Calculated properties

triclinic AgTa₂F₁₂ (silver tantalum fluoride) (P-1, no. 2) by r2SCAN+rVV10 -> dE_g/dP -52.1 meV/GPa, calculated band gap volume deformation potential 1.09 eV, calculated hydrostatic deformation potential of the lowest direct gap (dE/d ln V) 1.04 eV, d(log moment)/d(log volume) 0.03, bulk modulus B 20.9 GPa